First-principles data

compound	symmetry	system	functional	result
Zr3Cu4Ge2	P-62m	(10-10) surface	r2SCAN	electron work function 3.4 eV
GeSiTe3	P21/c	-	r2SCAN	average volume per atom 36 Å³ per atom